1. CoNi2Sn4 (R-3m, No. 166): MACE-MPA-0 (machine-learned potential) (remark: without LO-TO splitting) maximum zone-center phonon frequency (no LO-TO splitting) 202 1/cm
2. TiWMoCo5 (Amm2, No. 38): PBEsol (remark: without LO-TO splitting) maximum zone-center phonon frequency (no LO-TO splitting) 283 1/cm
3. SrPbBi2 (P4/mmm, No. 123): PET-OMAD-S (machine-learned potential) (remark: without LO-TO splitting) maximum zone-center phonon frequency (no LO-TO splitting) 118 1/cm
4. C26H10N4 (P-1, No. 2), at 2 GPa: PET-OMat-S+D3(BJ) (machine-learned potential) (remark: without LO-TO splitting) maximum zone-center phonon frequency (no LO-TO splitting) 3170 1/cm